First-principles data

crystal, space group, method, result
Rb2Rh3S4, "Fmmm, #69", DFT (r2SCAN), magnitude of CQ(S) 8.14 MHz; highest NQR transition frequency for S 4.07 MHz
Ta2Cr4Al3C3, "C2/c, #15", DFT (r2SCAN), DOS at EF 0.27 per eV per atom